Simulation summary

| Compound | Space group | Case | Theory | Remark | Result |
|---|---|---|---|---|---|
| Hf2TaC2 | R-3m | in the Hf2ZrC2 lattice | r²SCAN | - | electronic density of states near the Fermi level (within about 0.2 eV) 0.650 states/eV per atom; isotropically averaged Drude plasma energy 3.713 eV; ħω_p,ab 3.725 eV; Drude plasma energy ħω_p along the c axis 3.689 eV; mean ρ_0 × λ over crystal directions 12.83 10⁻¹⁶ Ω m²; basal-plane ρλ 11.86 10⁻¹⁶ Ω m² |
| Zr3NbAg2 | P4/mmm | - | MACE-MPA-0 (machine-learned potential) | - | C44 40.75 GPa; isotropic Poisson ratio (VRH) 0.389; longitudinal sound speed in the polycrystalline material 4.266 km/s; speed of sound (shear waves, polycrystal) 1.821 km/s; Debye temperature (elastic) 222.9 K |
| LaCo2As2 | Fmmm | - | r²SCAN | - | calculated bandgap 0.0 eV |
| barium digermanate | C2/c | - | SevenNet-0 (machine-learned potential) | - | formation enthalpy -2.0 eV atom⁻¹ |
| WTiSi2 | P4mm | - | PET-OMAD-S (machine-learned potential) | - | V/N 14 Å^3/atom |
| IrRh | R-3m | - | optB88-vdW | - | V/N 14 Å^3/atom |
| WB2 | R-3m | - | BEEF-vdW | - | formation enthalpy -0.3 eV atom⁻¹ |
| ordered MoS0.5Se0.5Te | R3m | - | r2SCAN+rVV10 | doubtful: it includes the strain energy of another functional's geometry | formation enthalpy -0.5 eV atom⁻¹ |